{"formula": "SrMo2O4(PO4)2", "sg": "P21/c, No. 14", "xc": "HSE06", "theoretical band gap Eg [eV]": 4.41}
{"formula": "Sr3SnN3", "sg": "R-3, No. 148", "xc": "r2SCAN", "theoretical band gap Eg [eV]": 0.62}
{"formula": "HgBeSe2", "sg": "I-42d, No. 122", "xc": "an optimally tuned hybrid with spin-orbit coupling", "theoretical band gap Eg [eV]": 2.05}
{"formula": "antiperovskite Na3OBr", "xc": "HSE06", "theoretical band gap Eg [eV]": 3.38}
{"formula": "Na3MoO3F3", "sg": "R3, No. 146", "xc": "r2SCAN", "theoretical band gap Eg [eV]": 4.43}
{"formula": "SiC2N6H12F6", "sg": "C2/m, No. 12", "xc": "r2SCAN+D4", "theoretical band gap Eg [eV]": 5.79}
{"formula": "beta-Ca2SiO4", "sg": "P21/c", "xc": "HSE06", "theoretical band gap Eg [eV]": 6.64}
{"formula": "tetragonal CaWO4", "xc": "HSE06", "theoretical band gap Eg [eV]": 5.68}
{"formula": "Y2Ge2O7", "sg": "P43212", "xc": "HSE06", "theoretical band gap Eg [eV]": 5.83}
{"formula": "Sc5Si2Se2", "sg": "Cmce, No. 64", "xc": "r2SCAN", "theoretical band gap Eg [eV]": 0.00}
{"formula": "AgAsO2", "sg": "Pna21, No. 33", "xc": "r2SCAN", "theoretical band gap Eg [eV]": 2.26}
{"formula": "InGeSe", "sg": "R-3m, No. 166", "xc": "HSE06", "theoretical band gap Eg [eV]": 0.97}
{"formula": "hexagonal Gd(OH)3", "xc": "HSE06", "theoretical band gap Eg [eV]": 5.45}
{"formula": "Chevrel-phase NdMo6Se8", "xc": "r2SCAN+rVV10", "remark": "4f levels left out", "theoretical band gap Eg [eV]": 0.00, "expt.": "band gap = 0 eV (Chevrel, a metal, no gap)"}
{"formula": "wurtsalt ZnZrN2", "sg": "P3m1, No. 156", "xc": "r2SCANh", "theoretical band gap Eg [eV]": 3.18}
{"formula": "Ho2O3", "sg": "Ia-3, No. 206", "xc": "r2SCAN+rVV10", "remark": "4f levels left out", "theoretical band gap Eg [eV]": 4.49, "expt.": "band gap = 5.3 eV"}
{"formula": "CaZn7O8", "sg": "P3m1, No. 156", "xc": "HSE06", "theoretical band gap Eg [eV]": 2.82}
{"formula": "La3PbC", "sg": "Pm-3m, No. 221", "xc": "r2SCAN+rVV10", "theoretical band gap Eg [eV]": 0.00}
{"formula": "CoCr2Se4", "sg": "C2/m, No. 12", "xc": "r2SCAN", "theoretical band gap Eg [eV]": 0.43}
{"formula": "In2BiSe", "sg": "I41/amd", "xc": "HSE06", "theoretical band gap Eg [eV]": 0.00}
{"formula": "ZrRhCu", "sg": "P4/nmm", "xc": "r2SCAN", "theoretical band gap Eg [eV]": 0.00}
{"formula": "Bi3FeO7", "sg": "Imma, No. 74", "xc": "r2SCAN", "theoretical band gap Eg [eV]": 0.00}
{"formula": "Al2Te5", "sg": "C2/m, No. 12", "xc": "HSE06", "theoretical band gap Eg [eV]": 1.36}
{"formula": "KZnP", "sg": "P63/mmc, No. 194", "xc": "HSE06", "theoretical band gap Eg [eV]": 1.67}